Relaxed structures from a DFT study of Co at the Σ9 (221)[1-10] symmetric tilt grain boundary in fcc Ir

They can include metastable forms and reference structures, such as a clean host or a free molecule. Learned potentials proposed many of the starting structures, and made any amorphous part.

A periodic cell (CoIr151, net moment 2.4 μB), relaxed in r2SCAN with the first 24 atoms held:
152
Lattice="5.4376 8.1564 0 -5.4376 8.1564 0 0 0 24.9579" pbc="T T T"
Ir -3.399 6.175 0.545
Ir -0.68 6.175 0.545
Ir 2.039 6.175 0.545
Ir -0.68 14.331 0.545
Ir -4.758 8.354 1.165
Ir -2.039 8.355 1.165
Ir 0.68 8.355 1.165
Ir 3.399 8.355 1.165
Ir -0.68 2.534 1.722
Ir -3.399 10.689 1.722
Ir -0.68 10.69 1.722
Ir 2.039 10.69 1.722
Ir -2.039 6.612 23.236
Ir 0.68 6.612 23.236
Ir 3.399 6.612 23.236
Ir 0.68 14.768 23.236
Ir -0.68 4.277 23.792
Ir 2.039 4.277 23.792
Ir -0.68 12.433 23.792
Ir 2.039 12.433 23.792
Ir 0.68 2.096 24.413
Ir -2.039 10.253 24.413
Ir 0.68 10.253 24.413
Ir 3.399 10.253 24.413
Ir -2.039 4.756 2.404
Ir 0.679 4.756 2.404
Ir -2.039 12.912 2.404
Ir 0.679 12.912 2.404
Ir -3.398 7.02 3.058
Ir -0.679 7.02 3.067
Ir 2.039 7.02 3.058
Ir -0.68 15.178 3.055
Ir 0.68 1.139 3.678
Ir -2.039 9.297 3.679
Ir 0.68 9.297 3.678
Ir 3.398 9.296 3.678
Ir -0.68 3.394 4.306
Ir 2.039 3.394 4.304
Ir -0.68 11.551 4.311
Ir 2.039 11.55 4.304
Ir -2.043 5.659 4.983
Ir 0.682 5.658 4.982
Ir 3.399 5.663 4.976
Ir 0.678 13.819 4.976
Ir -3.399 7.947 5.606
Ir -0.679 7.949 5.602
Ir 2.04 7.948 5.606
Ir 4.758 7.947 5.604
Ir 0.68 2.036 6.242
Ir -2.038 10.194 6.247
Ir 0.679 10.194 6.246
Ir 3.398 10.193 6.242
Ir -0.68 4.281 6.881
Ir 2.036 4.285 6.875
Ir -0.68 12.435 6.882
Ir 2.042 12.441 6.874
Ir -2.036 6.57 7.508
Ir 0.678 6.57 7.508
Ir 3.399 6.565 7.506
Ir 0.681 14.721 7.506
Ir -3.39 8.838 8.181
Ir -0.679 8.843 8.179
Ir 2.031 8.837 8.181
Ir 4.758 8.835 8.176
Ir 0.684 2.931 8.804
Ir -2.034 11.079 8.822
Ir 0.674 11.08 8.822
Ir 3.394 11.088 8.804
Ir -3.399 5.208 9.425
Ir -0.68 5.21 9.424
Ir 2.039 5.208 9.425
Ir -0.68 13.35 9.42
Ir -4.756 7.47 10.074
Ir -2.036 7.487 10.076
Ir 0.677 7.487 10.076
Ir 3.398 7.47 10.074
Ir -0.679 1.529 10.764
Ir -3.397 9.687 10.757
Co -0.68 9.659 10.78
Ir 2.038 9.687 10.757
Ir -2.041 3.879 11.312
Ir 0.68 3.878 11.312
Ir -2.033 12.023 11.312
Ir 0.672 12.021 11.311
Ir -3.41 6.043 11.936
Ir 2.048 6.042 11.937
Ir -0.68 6.067 11.927
Ir -0.68 14.208 11.935
Ir 0.684 1.988 13.021
Ir -2.031 10.144 13.008
Ir 0.674 10.145 13.008
Ir 3.397 10.144 13.021
Ir -3.395 7.966 13.627
Ir -0.68 7.97 13.638
Ir 2.035 7.967 13.627
Ir 4.758 7.965 13.636
Ir -2.039 5.628 14.197
Ir 0.676 5.629 14.197
Ir 3.397 5.628 14.204
Ir 0.677 13.785 14.204
Ir -0.681 3.402 14.88
Ir 2.038 3.401 14.877
Ir -0.681 11.556 14.871
Ir 2.038 11.558 14.877
Ir 0.681 1.134 15.529
Ir -2.038 9.29 15.528
Ir 0.677 9.29 15.528
Ir 3.395 9.291 15.529
Ir -3.397 7.02 16.151
Ir -0.68 7.015 16.159
Ir 2.038 7.02 16.151
Ir -0.68 15.175 16.153
Ir -2.042 4.759 16.775
Ir 0.682 4.759 16.775
Ir -2.039 12.919 16.781
Ir 0.679 12.918 16.781
Ir -0.68 2.492 17.45
Ir -0.68 10.65 17.447
Ir -3.398 10.649 17.45
Ir 2.038 10.649 17.451
Ir -4.758 8.364 18.078
Ir -2.04 8.364 18.08
Ir 0.679 8.364 18.079
Ir 3.397 8.364 18.078
Ir -3.398 6.118 18.714
Ir -0.68 6.118 18.715
Ir 2.039 6.118 18.714
Ir -0.68 14.275 18.716
Ir -2.039 3.872 19.352
Ir 0.679 3.872 19.352
Ir -2.039 12.028 19.353
Ir 0.68 12.028 19.352
Ir -0.68 1.587 19.979
Ir -3.399 9.745 19.98
Ir -0.68 9.744 19.979
Ir 2.039 9.745 19.98
Ir -4.759 7.476 20.651
Ir -2.04 7.476 20.651
Ir 0.68 7.476 20.651
Ir 3.398 7.476 20.651
Ir -3.399 5.22 21.277
Ir -0.68 5.22 21.276
Ir 2.038 5.22 21.277
Ir -0.68 13.376 21.278
Ir 0.68 2.945 21.9
Ir -2.039 11.101 21.901
Ir 0.68 11.101 21.9
Ir 3.399 11.101 21.9
Ir -3.398 8.836 22.552
Ir -0.679 8.837 22.552
Ir 2.04 8.836 22.552
Ir 4.759 8.836 22.552

A slab (CoIr151, net moment 3.2 μB), relaxed in r2SCAN with the first 24 atoms held:
152
Lattice="5.4376 8.1564 0 -5.4376 8.1564 0 0 0 36.75" pbc="T T F"
Ir -2.041 6.624 16.655
Ir 0.678 6.623 16.655
Ir 3.397 6.624 16.655
Ir 0.678 14.78 16.655
Ir -0.682 4.281 17.218
Ir 2.037 4.28 17.218
Ir -0.681 12.437 17.218
Ir 2.037 12.437 17.218
Ir 0.678 2.099 17.826
Ir -2.041 10.255 17.826
Ir 0.678 10.255 17.826
Ir 3.397 10.255 17.826
Ir -3.401 6.177 18.92
Ir -0.682 6.177 18.92
Ir 2.037 6.177 18.92
Ir -0.681 14.333 18.92
Ir -4.76 8.358 19.527
Ir -2.041 8.359 19.527
Ir 0.678 8.359 19.527
Ir 3.397 8.359 19.527
Ir -0.682 2.546 20.09
Ir -3.401 10.701 20.09
Ir -0.681 10.702 20.09
Ir 2.037 10.702 20.09
Ir 0.678 1.944 6.501
Ir -2.041 10.101 6.501
Ir 0.678 10.101 6.501
Ir 3.397 10.101 6.501
Ir -3.401 7.925 7.084
Ir -0.683 7.926 7.084
Ir 2.036 7.926 7.084
Ir 4.755 7.926 7.084
Ir -2.043 5.709 7.699
Ir 0.675 5.709 7.699
Ir 3.394 5.709 7.699
Ir 0.675 13.865 7.699
Ir -0.682 3.438 8.208
Ir 2.037 3.438 8.208
Ir -0.682 11.595 8.208
Ir 2.037 11.595 8.208
Ir 0.679 1.145 8.962
Ir -2.04 9.302 8.962
Ir 0.679 9.302 8.962
Ir 3.398 9.302 8.962
Ir -3.4 7.007 9.602
Ir -0.681 7.007 9.602
Ir 2.038 7.007 9.602
Ir -0.681 15.164 9.602
Ir -2.039 4.742 10.197
Ir 0.68 4.742 10.197
Ir -2.039 12.899 10.197
Ir 0.68 12.899 10.197
Ir -0.681 2.491 10.86
Ir -3.4 10.647 10.86
Ir -0.681 10.647 10.86
Ir 2.038 10.647 10.86
Ir -4.762 8.377 11.476
Ir -2.043 8.377 11.476
Ir 0.676 8.377 11.476
Ir 3.395 8.377 11.476
Ir -3.401 6.124 12.144
Ir -0.682 6.124 12.144
Ir 2.037 6.124 12.144
Ir -0.682 14.281 12.145
Ir -2.04 3.883 12.763
Ir 0.679 3.884 12.763
Ir -2.04 12.04 12.763
Ir 0.679 12.04 12.763
Ir -0.682 1.597 13.4
Ir -3.4 9.753 13.4
Ir -0.682 9.753 13.401
Ir 2.037 9.753 13.4
Ir -4.76 7.478 14.069
Ir -2.042 7.478 14.069
Ir 0.677 7.478 14.069
Ir 3.396 7.478 14.069
Ir -3.401 5.225 14.696
Ir -0.683 5.225 14.695
Ir 2.036 5.225 14.695
Ir -0.682 13.382 14.695
Ir 0.678 2.956 15.318
Ir -2.04 11.112 15.318
Ir 0.678 11.112 15.318
Ir 3.397 11.112 15.318
Ir -3.401 8.846 15.96
Ir -0.682 8.847 15.96
Ir 2.037 8.846 15.96
Ir 4.756 8.847 15.96
Ir -2.042 4.768 20.782
Ir 0.679 4.769 20.783
Ir -2.042 12.926 20.782
Ir 0.678 12.925 20.782
Ir -3.4 7.033 21.425
Ir -0.681 7.032 21.426
Ir 2.038 7.034 21.425
Ir -0.681 15.19 21.43
Ir 0.676 1.147 22.048
Ir 3.398 9.304 22.048
Ir -2.044 9.299 22.052
Ir 0.681 9.299 22.052
Ir -0.682 3.4 22.674
Ir 2.037 3.401 22.675
Ir -0.682 11.555 22.672
Ir 2.037 11.557 22.674
Ir -2.042 5.676 23.343
Ir 0.68 5.676 23.343
Ir 3.4 5.678 23.347
Ir 0.676 13.834 23.347
Ir -3.397 7.962 23.978
Ir -0.679 7.965 23.98
Ir 2.037 7.963 23.978
Ir 4.758 7.959 23.984
Ir 0.68 2.046 24.601
Ir -2.039 10.205 24.601
Ir 0.678 10.204 24.6
Ir 3.396 10.203 24.6
Ir -0.682 4.298 25.267
Ir 2.047 4.304 25.27
Ir -0.682 12.458 25.261
Ir 2.026 12.46 25.27
Ir -2.039 6.567 25.882
Ir 0.679 6.568 25.883
Ir 3.4 6.567 25.894
Ir 0.677 14.724 25.894
Ir -3.399 8.817 26.541
Ir -0.679 8.825 26.539
Ir 2.041 8.818 26.54
Ir 4.76 8.809 26.546
Ir 0.684 2.926 27.141
Ir -2.028 11.104 27.141
Ir 0.669 11.102 27.141
Ir 3.393 11.083 27.14
Ir -3.411 5.221 27.78
Ir -0.679 5.225 27.773
Ir 2.053 5.221 27.78
Co -0.68 13.371 27.77
Ir -4.765 7.497 28.522
Ir -2.039 7.523 28.525
Ir 0.675 7.523 28.525
Ir 3.402 7.501 28.526
Ir -0.682 1.63 29.039
Ir -3.4 9.787 29.037
Ir -0.682 9.796 29.034
Ir 2.036 9.785 29.037
Ir -2.02 12.028 29.625
Ir 0.656 12.029 29.625
Ir -2.035 3.845 29.653
Ir 0.671 3.845 29.654
Ir -3.4 6.018 30.226
Ir -0.68 6.023 30.235
Ir 2.038 6.02 30.226
Ir -0.681 14.181 30.189

A slab (CoIr151, net moment 2.7 μB), relaxed in r2SCAN with the first 24 atoms held:
152
Lattice="5.4376 8.1564 0 -5.4376 8.1564 0 0 0 36.75" pbc="T T F"
Ir -2.041 6.624 16.655
Ir 0.678 6.623 16.655
Ir 3.397 6.624 16.655
Ir 0.678 14.78 16.655
Ir -0.682 4.281 17.218
Ir 2.037 4.28 17.218
Ir -0.681 12.437 17.218
Ir 2.037 12.437 17.218
Ir 0.678 2.099 17.826
Ir -2.041 10.255 17.826
Ir 0.678 10.255 17.826
Ir 3.397 10.255 17.826
Ir -3.401 6.177 18.92
Ir -0.682 6.177 18.92
Ir 2.037 6.177 18.92
Ir -0.681 14.333 18.92
Ir -4.76 8.358 19.527
Ir -2.041 8.359 19.527
Ir 0.678 8.359 19.527
Ir 3.397 8.359 19.527
Ir -0.682 2.546 20.09
Ir -3.401 10.701 20.09
Ir -0.681 10.702 20.09
Ir 2.037 10.702 20.09
Ir 0.68 1.943 6.502
Ir -2.039 10.1 6.502
Ir 0.68 10.1 6.502
Ir 3.399 10.1 6.502
Ir -3.4 7.925 7.084
Ir -0.681 7.925 7.084
Ir 2.038 7.925 7.084
Ir 4.757 7.925 7.084
Ir -2.042 5.708 7.699
Ir 0.677 5.708 7.699
Ir 3.396 5.708 7.699
Ir 0.677 13.864 7.699
Ir -0.681 3.438 8.208
Ir 2.038 3.438 8.209
Ir -0.681 11.594 8.209
Ir 2.038 11.594 8.208
Ir 0.68 1.144 8.963
Ir -2.038 9.301 8.963
Ir 0.681 9.301 8.962
Ir 3.399 9.301 8.963
Ir -3.398 7.007 9.603
Ir -0.679 7.007 9.603
Ir 2.039 7.007 9.603
Ir -0.679 15.163 9.603
Ir -2.037 4.742 10.198
Ir 0.681 4.742 10.197
Ir -2.037 12.898 10.197
Ir 0.682 12.898 10.197
Ir -0.68 2.49 10.86
Ir -3.399 10.646 10.86
Ir -0.68 10.646 10.86
Ir 2.039 10.646 10.86
Ir -4.76 8.376 11.476
Ir -2.041 8.376 11.476
Ir 0.677 8.376 11.476
Ir 3.396 8.376 11.476
Ir -3.4 6.124 12.145
Ir -0.681 6.124 12.145
Ir 2.038 6.124 12.145
Ir -0.681 14.28 12.145
Ir -2.039 3.883 12.763
Ir 0.68 3.883 12.763
Ir -2.039 12.04 12.763
Ir 0.68 12.039 12.763
Ir -0.681 1.596 13.401
Ir -3.399 9.753 13.401
Ir -0.681 9.753 13.401
Ir 2.038 9.752 13.401
Ir -4.76 7.477 14.07
Ir -2.041 7.478 14.07
Ir 0.678 7.477 14.07
Ir 3.397 7.477 14.07
Ir -3.401 5.225 14.696
Ir -0.682 5.224 14.696
Ir 2.037 5.224 14.695
Ir -0.682 13.381 14.695
Ir 0.678 2.955 15.318
Ir -2.04 11.112 15.318
Ir 0.679 11.112 15.318
Ir 3.397 11.112 15.318
Ir -3.4 8.847 15.96
Ir -0.681 8.847 15.96
Ir 2.037 8.847 15.961
Ir 4.756 8.847 15.961
Ir -2.041 4.767 20.783
Ir 0.679 4.766 20.779
Ir -2.041 12.924 20.785
Ir 0.677 12.922 20.779
Ir -3.405 7.028 21.43
Ir -0.676 7.028 21.431
Ir 2.038 7.035 21.424
Ir -0.681 15.191 21.425
Ir -2.042 9.302 22.047
Ir 3.396 9.303 22.049
Ir 0.677 1.147 22.05
Ir 0.677 9.303 22.05
Ir -0.681 3.399 22.674
Ir 2.04 3.399 22.677
Ir -0.684 11.556 22.677
Ir 2.036 11.555 22.675
Ir -2.04 5.677 23.343
Ir 0.678 5.674 23.34
Ir 3.397 5.67 23.342
Ir 0.679 13.83 23.34
Ir -3.396 7.965 23.981
Ir -0.683 7.964 23.98
Ir 2.037 7.961 23.98
Ir 4.759 7.961 23.98
Ir 0.689 2.048 24.604
Ir -2.04 10.211 24.618
Ir 0.667 10.205 24.604
Ir 3.397 10.201 24.599
Ir -0.682 4.296 25.265
Ir 2.037 4.299 25.272
Ir -0.682 12.455 25.271
Ir 2.037 12.452 25.265
Ir -2.04 6.57 25.878
Ir 0.681 6.564 25.878
Ir 3.397 6.556 25.882
Ir 0.676 14.721 25.878
Ir -3.39 8.83 26.544
Ir -0.687 8.829 26.544
Ir 2.037 8.818 26.544
Ir 4.762 8.818 26.544
Ir 0.696 2.926 27.139
Co -2.04 11.078 27.139
Ir 0.663 11.083 27.139
Ir 3.398 11.086 27.136
Ir -3.399 5.23 27.771
Ir -0.68 5.23 27.771
Ir 2.046 5.202 27.771
Ir -0.687 13.356 27.77
Ir -4.758 7.519 28.525
Ir -2.04 7.53 28.524
Ir 0.676 7.519 28.526
Ir 3.397 7.515 28.528
Ir -0.681 1.631 29.037
Ir -3.385 9.796 29.017
Ir -0.698 9.796 29.016
Ir 2.034 9.787 29.038
Ir -2.041 3.847 29.649
Ir 0.684 3.848 29.643
Ir -2.042 11.994 29.602
Ir 0.672 12.005 29.642
Ir -3.4 6.02 30.232
Ir -0.68 6.021 30.232
Ir 2.035 6.026 30.226
Ir -0.678 14.182 30.226

A slab (CoIr151, net moment 2.6 μB), relaxed in r2SCAN with the first 24 atoms held:
152
Lattice="5.4376 8.1564 0 -5.4376 8.1564 0 0 0 36.75" pbc="T T F"
Ir -2.041 6.624 16.655
Ir 0.678 6.623 16.655
Ir 3.397 6.624 16.655
Ir 0.678 14.78 16.655
Ir -0.682 4.281 17.218
Ir 2.037 4.28 17.218
Ir -0.681 12.437 17.218
Ir 2.037 12.437 17.218
Ir 0.678 2.099 17.826
Ir -2.041 10.255 17.826
Ir 0.678 10.255 17.826
Ir 3.397 10.255 17.826
Ir -3.401 6.177 18.92
Ir -0.682 6.177 18.92
Ir 2.037 6.177 18.92
Ir -0.681 14.333 18.92
Ir -4.76 8.358 19.527
Ir -2.041 8.359 19.527
Ir 0.678 8.359 19.527
Ir 3.397 8.359 19.527
Ir -0.682 2.546 20.09
Ir -3.401 10.701 20.09
Ir -0.681 10.702 20.09
Ir 2.037 10.702 20.09
Ir 0.679 1.944 6.501
Ir -2.039 10.1 6.501
Ir 0.679 10.1 6.501
Ir 3.398 10.1 6.501
Ir -3.4 7.925 7.084
Ir -0.681 7.925 7.084
Ir 2.037 7.925 7.084
Ir 4.756 7.925 7.084
Ir -2.042 5.708 7.699
Ir 0.677 5.708 7.699
Ir 3.395 5.708 7.699
Ir 0.677 13.864 7.699
Ir -0.681 3.438 8.208
Ir 2.038 3.438 8.208
Ir -0.681 11.594 8.208
Ir 2.038 11.594 8.208
Ir 0.68 1.145 8.962
Ir -2.039 9.301 8.962
Ir 0.68 9.301 8.962
Ir 3.399 9.301 8.962
Ir -3.399 7.007 9.602
Ir -0.68 7.007 9.602
Ir 2.039 7.007 9.602
Ir -0.68 15.163 9.603
Ir -2.038 4.742 10.197
Ir 0.681 4.742 10.197
Ir -2.038 12.898 10.197
Ir 0.681 12.898 10.197
Ir -0.68 2.49 10.86
Ir -3.399 10.647 10.86
Ir -0.68 10.647 10.86
Ir 2.038 10.647 10.86
Ir -4.761 8.377 11.476
Ir -2.042 8.377 11.476
Ir 0.677 8.377 11.476
Ir 3.396 8.377 11.476
Ir -3.4 6.124 12.144
Ir -0.681 6.124 12.144
Ir 2.038 6.124 12.144
Ir -0.681 14.28 12.144
Ir -2.039 3.883 12.763
Ir 0.68 3.883 12.763
Ir -2.039 12.04 12.763
Ir 0.68 12.04 12.763
Ir -0.681 1.596 13.4
Ir -3.4 9.753 13.4
Ir -0.681 9.753 13.401
Ir 2.038 9.753 13.4
Ir -4.76 7.478 14.07
Ir -2.041 7.478 14.07
Ir 0.678 7.478 14.07
Ir 3.397 7.478 14.07
Ir -3.401 5.225 14.695
Ir -0.682 5.224 14.695
Ir 2.037 5.224 14.695
Ir -0.682 13.381 14.695
Ir 0.679 2.955 15.318
Ir -2.04 11.112 15.318
Ir 0.679 11.112 15.318
Ir 3.397 11.112 15.318
Ir -3.401 8.847 15.96
Ir -0.681 8.847 15.96
Ir 2.037 8.847 15.96
Ir 4.756 8.847 15.96
Ir -2.042 4.767 20.784
Ir 0.678 4.768 20.784
Ir -2.042 12.925 20.785
Ir 0.678 12.925 20.785
Ir -3.399 7.034 21.428
Ir -0.681 7.034 21.427
Ir 2.037 7.034 21.427
Ir -0.681 15.19 21.427
Ir 0.677 1.146 22.049
Ir -2.041 9.305 22.049
Ir 0.677 9.304 22.05
Ir 3.397 9.302 22.049
Ir -0.682 3.4 22.674
Ir 2.036 3.398 22.674
Ir -0.682 11.559 22.685
Ir 2.038 11.555 22.675
Ir -2.04 5.674 23.344
Ir 0.678 5.674 23.343
Ir 3.396 5.677 23.345
Ir 0.679 13.833 23.345
Ir -3.398 7.96 23.978
Ir -0.68 7.961 23.98
Ir 2.038 7.96 23.978
Ir 4.758 7.959 23.987
Ir 0.678 2.045 24.599
Ir -2.044 10.198 24.608
Ir 0.681 10.198 24.607
Ir 3.397 10.202 24.598
Ir -0.682 12.45 25.248
Ir -0.683 4.295 25.267
Ir 2.036 4.298 25.269
Ir 2.036 12.455 25.269
Ir -2.039 6.569 25.884
Ir 0.678 6.569 25.884
Ir 3.399 6.567 25.887
Ir 0.678 14.723 25.888
Ir -3.394 8.818 26.541
Ir 2.037 8.819 26.541
Ir 4.759 8.817 26.549
Ir -0.678 8.825 26.554
Ir 0.68 2.923 27.142
Ir -2.036 11.092 27.147
Ir 0.676 11.092 27.147
Ir 3.397 11.079 27.141
Ir -3.405 5.227 27.786
Ir -0.68 5.219 27.777
Ir 2.045 5.226 27.787
Ir -0.68 13.384 27.792
Ir -4.76 7.503 28.542
Ir -2.044 7.523 28.529
Ir 0.682 7.522 28.527
Ir 3.398 7.504 28.544
Ir -0.683 1.616 29.043
Ir -3.404 9.784 29.046
Ir 2.037 9.783 29.047
Ir -0.682 9.8 29.05
Ir -2.048 3.836 29.658
Ir 0.686 3.836 29.658
Ir -2.045 12.026 29.657
Ir 0.683 12.025 29.657
Ir -3.365 6.019 30.235
Ir -0.681 6.016 30.236
Ir 2.002 6.019 30.235
Co -0.682 14.182 30.192
